formula	symmetry	case	theory	remark	result
m-hafnium(IV) oxide	-	H(i)-Nb(Hf) complex, charge -1, spin 1/2, about C1 symmetry, nucleus: O with 3 Hf at 2.14 to 2.19 Å, 1 Nb at 2.25 Å and 1 H at 2.26 Å, 2.25 Å from the atom with the most spin	PBEsol on HSE06 geometries	-	¹⁷O isotropic hyperfine coupling constant 2.16 MHz; electron–nuclear dipolar coupling constant T for ¹⁷O (A∥ = A_iso + 2T) -2.15 MHz; ¹⁷O C_Q 0.99 MHz; net spin within the atom's Voronoi cell 0.018 electrons
reaction Ti(N(CH3)2)2Cl2* → Ti(N(CH3)2)2Cl* + Cl* on Si-terminated C54-TiSi2(111) precovered with 5.1 I per nm²	-	surface cell area 1.36 nm²	rev-vdW-DF2	the barrier may be too high, as the path starts above the reactants' lowest state; the layer rearranges into a higher form than its reference, and a lower one may exist	breaking Ti-Cl bond distance at the TS 2.94 Å; ν‡ (magnitude of the imaginary frequency, fixed slab) 36 cm⁻¹; q_Bader(ads) at the TS -0.05 e; ZPE(TS) − ZPE(reactant state) -0.01 eV
the aqueous cleavage of the Si-N bond of Si(NHSiH3)2(NH2)-NHSiH3 (a cluster model of silicon nitride) by water (helped by NH3)	-	3 further explicit waters, etchant at 1 mol/L, associative path	LC-ωPBE-D3(BJ)/SMD//B3LYP-D4	this method missed its lab check; the change with temperature is unreliable; ωB97M-V's Si-N barriers are far below those from measured etch rates	log₁₀(k_TST/s⁻¹) per bond (80 °C, [etchant] = 1 M) 1.6
monoclinic zirconium(IV) oxide	-	V(Zr)-Nb(Zr) complex, q = -3	DFT (r2SCAN)	-	Bader effective charge of an individual O atom at a distance of 3.2 Å from the defect center -1.30 e; Bader effective charge of an individual O atom at a distance of 3.3 Å from the defect center -1.36 e; Bader effective charge of an individual Zr atom at a distance of 3.3 Å from the defect center 2.64 e; partial charge q from Bader analysis of one O atom 3.5 Å away from the defect center, the lower in signed value of 2 types there -1.35 e; O QTAIM charge (single atom, 3.5 Å from the defect centre, higher-valued of 2 site types there) -1.27 e; Bader effective charge of an individual Zr atom at a distance of 3.6 Å from the defect center 2.60 e
aluminium nitride	-	O(N)-Li(Al) complex, charge +1, spin 1, about Cs symmetry, nucleus: Al with 4 N at 1.87 to 1.92 Å, 1.92 Å from the atom with the most spin, mean of 2 alike	PBEsol on HSE06 geometries	-	²⁷Al nuclear quadrupole coupling constant (NQCC) 5.03 MHz; net spin within the atom's Voronoi cell 0.004 electrons
Si(111) capped by a monolayer of Br, one on each topmost Si	-	etch step F(g) → F (on the site's own Si), with none of the surface's bonds parted (the first reaction of F• near the Si-Si back bond of (*Si)3SiBr), 1.15 nm² surface cell	r2SCAN+rVV10	not checked against measurements; its electronic state is in doubt	energy of the product relative to the separated reactants -2.68 eV
reaction Rh(EtCp)(cod)* → Rh(cyclo[CCH2CH2CHCHCH2CH2CH])(EtCp)* + H* on Rh(100)	-	cod: 1,5-cyclooctadiene	harmonic transition-state theory on r2SCAN+rVV10//rev-vdW-DF2	the same calculation in rev-vdW-DF2 missed its lab check on barriers; the path may rise further; only an estimate, as no saddle converged; further bonds break past the saddle	log10 of the reactive sticking coefficient at 300 °C 0.0
gold	Fm-3m	F(i), F at its preferred site, with 4 Au in its coordination shell	DFT (r2SCAN)	-	QTAIM atomic charge q(F) -0.68 e; volume of the F atom's Bader basin 9.4 Å3
Ta4N5	I4/m	C(i), CH4 and H2 partial pressures of 1 bar each, compound formation neglected	DFT (r2SCAN)	not checked against measurements	common logarithm of the equilibrium C-to-host atom ratio in solid solution at 100 °C -49.5; common logarithm of the equilibrium C-to-host atom ratio in solid solution at 400 °C -25.5; common logarithm of the equilibrium C-to-host atom ratio in solid solution at 800 °C -14.2
the reaction IrO(Cp)* → IrO* + (Cp)* on Ir(100)	-	-	harmonic transition-state theory on RPBE//rev-vdW-DF2	-	log10 k_b (s⁻¹ per site, unit coverages) at 300 °C -2.5
(101) face of alpha-cristobalite SiO2 carrying 4.9 hydroxyls per square nanometre as single silanols	-	S atom (in HNiS; bonded to H and Ni; accepting an H bond from O) of the adsorbed product of the step O-Ni(C5H5)* + H2S → O-Ni(SH)* + CpH (earlier: NiCp2 binds at O-H and loses Cp as CpH), at a coverage of 0.61/nm²	HSE06 ΔSCF on r2SCAN+rVV10 geometries	its lab check passed, but had no case like this; the product may have lower forms	E_B(S 2p3/2) (adsorbate-free surface E_vac = 0, calibrated to one experimental line) 168.57 eV
Ga-V co-doped Pbcn HfO2 (9.38 cat.% Ga, 9.38 cat.% V)	-	fully relaxed Hf26Ga3V3O64 supercell, one special quasi-random structure	r2SCAN+rVV10	not checked against measurements	smallest of the three pseudocubic lattice parameters 4.841 Å; second-longest pseudocubic lattice parameter 5.117 Å; largest pseudocubic lattice parameter 5.658 Å
diamond (carbon)	-	O(C)-Ge(C) complex, charge +1, spin 1/2, about Cs symmetry, nucleus: C with 3 C at 1.48 to 1.50 Å, with the most spin	r2SCAN on HSE06 geometries	in a test radical the isotropic part was over 25% off the all-electron value	A_iso(¹³C) 187 MHz; dipolar part of the ¹³C hyperfine interaction, (A∥ − A_iso)/2 79.6 MHz
4H-SiC	P63mc	Ga on Si's site next to Ga on Si's site, 4H polytype, charge -1, spin 1/2, on the hexagonal site of Si and the hexagonal site of Si, about Cs symmetry, nucleus: Si with 4 C at 1.83 to 1.89 Å, 1.83 Å from the atom with the most spin	DD-PBE0 on HSE06 geometries	-	net spin within the atom's Voronoi cell 0.003 electrons
amorphous phase of In-Ga-Zn-O with 2:3:1 cation stoichiometry	-	Ga atom (neighbours O at 1.84, 1.85 and 1.86 Å; H at 1.56 Å; nearest metal Ga at 3.13 Å; 1.56 Å from the defect) at an O vacancy holding two H (charge 0; as two H on metals; the missing O was bonded to 1 In and 2 Ga; nearest metals Ga at 2.0 Å, In at 2.1 Å, Ga at 2.5 Å, In at 3.0 Å and Ga at 3.4 Å)	HSE06 on r2SCAN geometries	such values missed their lab check; a learned potential made the glass	⁷¹Ga QCC (C_Q) 17.4 MHz; quadrupole asymmetry parameter η 0.87
a-In-Ga-O (cation ratio In:Ga = 2:1)	-	Ga atom (bonded to 5 O at 1.86 to 2.08 Å) (the lower in coupling of 2 such), defect-free, melt-quenched sample 4	LAK on r2SCAN geometries	such values missed their lab check; a learned potential made the glass	⁷¹Ga QCC (C_Q) -25.4 MHz
α-aluminum(III) oxide	R-3c	F(O)-Ca(Al) complex, lowest-energy structure taken separately for each charge	hybrid DFT (HSE06)	not checked against measurements	relaxation volume ΔV_rel of the -2 charge state, Fermi energy at the valence band edge 18.1 Å3; relaxation volume (charge state -2, electron reservoir at the CBM) 1.7 Å3; formation energy shift per percent of tensile biaxial (001) strain, q = -2, at E_F = E_V -744 meV/%; strain derivative of the defect formation energy for uniaxial stress along [100] (tensile strain positive), charge state -2, E_F at the VBM, minimum over defect orientations -287 meV/%; strain coefficient of the formation energy (tension positive) for uniaxial loading along [100] with free lateral relaxation, most positive over orientations, charge -2, Fermi level at E_V -244 meV/%
a-In-Zn-O (cation ratio In:Zn = 1:5)	-	O atom (bonded to 4 Zn at 1.91 to 2.22 Å), defect-free, melt-quenched sample 3	r2SCAN with semicore states	such values missed their lab check; a learned potential made the glass	nuclear quadrupole coupling constant C_Q of ¹⁷O 2.23 MHz
the reaction CH3CH2CH3* → CH3CHCH3* + H* on Al/Cu-terminated η2-CuAl(001) (axes b < c < a)	-	-	harmonic transition-state theory on RPBE//rev-vdW-DF2	the reactant is unbound in this method, so this means little	log₁₀ of the forward rate constant k_f (s⁻¹) at 200 °C -3.2; log₁₀ of the forward rate constant k_f (s⁻¹) at 300 °C -0.6; log₁₀ of the forward rate constant k_f (s⁻¹) at 400 °C 1.2
interstitial O near the interface of Al2O3 on GaN(0001)	-	3.8 Å into the amorphous Al2O3 from interface 1, the Ga face, (0001), of GaN against Al2O3, bonded to 2 Al + 1 Ga at charge 0, bonded to 2 Al + 1 Ga at charge -2	hybrid DFT (HSE06)	one site in one model; shallow levels aren't counted; includes a wider rearrangement of the stack; the defect moves or rebonds away from this site	equilibrium charge state with E_F = E_VBM of GaN 0.00 e; q(E_F = E_CBM), GaN -2 e
amorphous phase of In-Ga-Zn-O with 4:1:1 cation stoichiometry	-	O atom (bonded to 2 In and 1 Zn; 3.12 Å from the defect) at interstitial H (charge +1; as a hydroxyl; nearest metals Ga at 2.6 Å, In at 2.6 Å, In at 2.8 Å, In at 3.0 Å and In at 3.3 Å)	HSE06 on r2SCAN geometries	such values missed their lab check; a learned potential made the glass; the structure isn't a minimum in HSE06; includes a lasting rearrangement of the glass	nuclear quadrupole coupling constant C_Q of ¹⁷O 4.63 MHz
gallium mononitride	-	V(N)-As(N) complex, total magnetic moment 1 μB for q = +2 and 0 μB for q = +1	r2SCAN + one-dimensional multiphonon theory with HSE06 coupling	one charge is never the lowest (negative U); one charge would lose its carrier to a band; from an extrapolated curve; other routes probably dominate; such values missed their lab check badly, and real capture can be far faster	direct MPE electron capture cross section at room temperature (initial charge +2) 2.9e-22 cm²
parallel bilayer of GaSe-type InS on SnSe2 midway between AbC AbbA and AbC BccB stacking	-	stacking written from the bottom layer up, anion sites capitalized, lattice mismatch fully accommodated by strain	optB86b-vdW	not checked against measurements; sensitive to the choice of valence shells	energy relative to AbC AbbA stacking 21.66 meV per unit cell; vertical distance between the nearest atomic planes of adjacent layers 3.115 Å
amorphous form of InGaZnO4	-	Zn atom (with a share of the trapped electrons; neighbours O at 1.92, 1.99 and 2.04 Å; nearest metal Zn at 2.47 Å; 1.81 Å from the defect) at an O vacancy with one H 2.7 Å away (charge -1; as H on metal; the missing O was bonded to 1 In and 2 Zn; the metals nearest to the vacant site are Zn at 1.2 Å, Zn at 1.8 Å, In at 2.3 Å, Ga at 2.9 Å and Ga at 2.9 Å)	HSE06 ΔSCF on r2SCAN geometries	not checked against measurements; a learned potential made the glass; metals trap two of the electrons, and in HSE06 such forms are almost never as stable as charge +1; without the cell's charged background, about 0.2 eV higher per unit of positive charge	Zn 2p core-level binding energy shift relative to the Zn average in the defect-free film -0.48 eV
Gd-doped antipolar orthorhombic Pbca Hf0.5Zr0.5O2 with 12.5% Gd on the cation sites and 3.12% charge-compensating O vacancies on the O sites	-	film constrained in plane to the (001) net of the polar phase, biaxially strained by 0%, own lowest-energy orientation, alloy modeled by one Hf14Zr14Gd4O62 SQS	DFT-PBEsol	not checked against measurements	smallest of the three pseudocubic lattice parameters 5.080 Å; second-longest pseudocubic lattice parameter 5.122 Å; largest pseudocubic lattice parameter 5.257 Å
gallium sesquioxide	R-3c	corundum-type, under pure shear stress along [2-1-10] on (0001)	DFT (r2SCAN)	-	true stress in shear at 15.1% strain 9.81 GPa; true stress in shear at 15.8% strain 9.74 GPa; true stress in shear at 16.2% strain 9.61 GPa; true stress in shear at 16.6% strain 9.22 GPa; true stress in shear at 17.5% strain 3.16 GPa
wolfram	Im-3m	As randomly substituted for W, concentration of 3.0 per 100 host sites	DFT-PBEsol	-	RMS atomic displacement from lattice sites 0.02 Å; maximum principal strain relative to the perfect crystal at equal volume, in any cell, ±2 percentage points 0.1 %
neutral hydrolysis of the Ti–N bond of Ti(OH)3-NHTi(OH)3 (a model cluster for the oxidized titanium nitride surface) in water	-	hydrolysis in pure water, 3 additional explicit water molecules	ωB97M-V/C-PCM//B3LYP-D4	this method missed its lab check; the metal has fewer neighbors than in many solids, so may react far more easily than its film; the metal may hold too few waters; ωB97M-V's barriers on metals are below measured ones; forms with a further bridge, which can be much lower, were left out	effective activation Gibbs energy at 25 °C (maximum rise above the lowest preceding minimum, reactants included) 7.9 kJ mol⁻¹; log10 of the reaction rate per bond in 1/s from the Eyring equation for pure water at 25 °C 11.4
polar-face SiO2/4H-SiC interface model 4	-	C atom (bonded to 1 H at 1.08 Å and 3 C at 1.62 to 1.66 Å; 1.2 Å from the defect's centre; 0.9 Å into the 4H-SiC from the interface at the Si face (0001) of 4H-SiC) at a regular C-C bond with added 2 F (charge -2; 0.2 Å into the amorphous SiO2 from the interface at the Si face (0001) of 4H-SiC) in a stack	HSE06 ΔSCF	atoms' shifts narrowly missed their lab check; one small model of the interface; the passivant doesn't stay bonded at the defect	C 1s core-level shift relative to the same atom in the defect-free structure -1.37 eV
dititanium nitride	P42/mnm	Hf(Ti), Δμ_i ≤ 0 and vacancy E_f ≥ 0 as the only bounds on the rich limits, no limits from other compounds	PBEsol on r2SCAN geometries	not checked against measurements	dissolution energy of Hf from bulk Hf (Ti-rich) 0.49 eV; dissolution energy of Hf from bulk Hf (N-rich) -1.72 eV
TaAl3	I4/mmm	D022 structure, under a constant hydrostatic pressure of 8 GPa, in tension along [001], other stresses relaxed, stress and strain counted from the hydrostatic state	DFT-PBEsol	past the first instability in r2SCAN	σ_true at 32.5% tensile strain 39.6 GPa; σ_true at 35% tensile strain 38.8 GPa
a-In-Ga-O (cation ratio In:Ga = 1:5)	-	O atom (bonded to 2 Ga; 2.91 Å from the defect) at an O vacancy holding one H (charge -1; as H on metal; the missing O was bonded to 1 In and 2 Ga; nearest metals Ga at 1.4 Å, Ga at 1.6 Å, In at 2.4 Å, Ga at 2.8 Å and Ga at 3.4 Å)	HSE06 on r2SCAN geometries	such values missed their lab check; a learned potential made the glass; metals trap two of the electrons, and in HSE06 such forms are almost never as stable as charge +1	nuclear quadrupole coupling constant C_Q of ¹⁷O 4.23 MHz